Computed values

Within LAK on r2SCAN geometries, an O atom (bonded to 3 In and 1 Ga; 3.21 Å from the defect) at interstitial H (charge -1; as H on metal; nearest metals Zn at 1.7 Å, In at 1.9 Å, Zn at 2.6 Å, Zn at 3.4 Å and Ga at 3.4 Å) in amorphous InGaZnO4 (remark: such values missed their lab check; a learned potential made the glass; usually not the lowest form at this charge) is found to have a ¹⁷O quadrupolar coupling constant C_Q of -1.35 MHz.